Computed values

derived from AMSET without the carriers' screening of phonons (r²SCAN's bands fitted to HSE06's, with spin-orbit coupling), and from the phonons' Boltzmann equation (r²SCAN) gives Ga₃O₃(AsO₄) (No. 160) a peak figure of merit with electrons at 900 K for the lattice scaled from 300 K of 0.119.
derived from AMSET without the carriers' screening of phonons (r²SCAN's bands fitted to HSE06's, with spin-orbit coupling), and from the phonons' Boltzmann equation (r²SCAN) gives ScGaO₃ (No. 62) a peak figure of merit with electrons at 900 K for the lattice scaled from 300 K of 0.0666.
derived from AMSET without the carriers' screening of phonons (r²SCAN's bands fitted to HSE06's, with spin-orbit coupling), and from the phonons' Boltzmann equation (r²SCAN+rVV10) predicts that ordered Mg₀.₈Zn₀.₂Se (No. 4) (temperature: 300) has a peak figure of merit with electrons at 900 K for the lattice scaled from 300 K of 0.103.
derived from AMSET without the carriers' screening of phonons (r²SCAN's bands fitted to HSE06's, with spin-orbit coupling), and from the phonons' Boltzmann equation (r²SCAN) gives BiZrO4 (P-1) a peak figure of merit with electrons at 900 K for the lattice scaled from 300 K of 0.127.
derived from AMSET without the carriers' screening of phonons (r²SCAN's bands fitted to HSE06's, with spin-orbit coupling), and from the phonons' Boltzmann equation (r²SCAN) gives ordered Mg₀.₅Zn₀.₅O (No. 33) (temperature: 300) a peak figure of merit with electrons at 900 K for the lattice scaled from 300 K of 0.030.
derived from AMSET without the carriers' screening of phonons (r²SCAN's bands fitted to HSE06's, with spin-orbit coupling), and from the phonons' Boltzmann equation (r²SCAN) predicts that K2NiF4-type dibarium stannate has a peak figure of merit with electrons at 900 K for the lattice scaled from 300 K of 0.081.
derived from AMSET without the carriers' screening of phonons (r²SCAN's bands fitted to HSE06's, with spin-orbit coupling), and from the phonons' Boltzmann equation (r²SCAN) gives chalcopyrite magnesium silicon diphosphide a peak figure of merit with electrons at 900 K for the lattice scaled from 300 K of 0.165.
derived from AMSET without the carriers' screening of phonons (r²SCAN's bands fitted to HSE06's, with spin-orbit coupling), and from the phonons' Boltzmann equation (r²SCAN) gives ordered BeSn₀.₅Si₀.₅As₂ (No. 82) a peak figure of merit with electrons at 900 K for the lattice scaled from 300 K of 0.291.